- orthorhombic Mn2N (dimanganese nitride) (Pnnm), +2% biaxial strain parallel to (001): DFT-r2SCAN largest N–ligand distance in the first coordination shell 2.022 angstrom, lattice strain perpendicular to the (001) planes -0.817 %